CNP2Sc3Si (Pm, no. 6); MACE-MPA-0 (machine-learned potential) (remark: without LO-TO splitting); highest-frequency Γ mode without LO–TO splitting: 549 cm-1
HgNiPt4 (P4/mmm, no. 123); DFT (PBEsol) (remark: without LO-TO splitting); highest-frequency Γ mode without LO–TO splitting: 243 cm-1